Simulation summary

zinc-blende GaP (space group F-43m), (311) surface
functional: r²SCAN
remark: may be polar
surface formation energy: 1.1 J/m^2
measured: GaP (zinc-blende, F-43m): surface energy 1.9 J/m² ((110) face)